First-principles data

compound  case  functional  remark  result
gaseous MoH2Cl3  name: trichlorodihydridomolybdenum  ωB97M-V without VV10//ωB97X-D3(BJ)  -  dipole moment 0.68 D
rock-salt PSc  at the r2SCAN equilibrium geometry  HSE06 + Boltzmann transport with a constant mean free path  not checked against measurements  transverse orbital magnetoresistance Δρ/ρ (averaged over three axes, with field times mean free path at 100 T nm) 1.5 %; transverse orbital magnetoresistance Δρ/ρ (averaged over three axes, with field times mean free path at 1000 T nm) 85 %; longitudinal orbital magnetoresistance Δρ/ρ (averaged over three axes, with field times mean free path at 100 T nm) 0.11 %; longitudinal orbital magnetoresistance Δρ/ρ (averaged over three axes, with field times mean free path at 1000 T nm) 1.5 %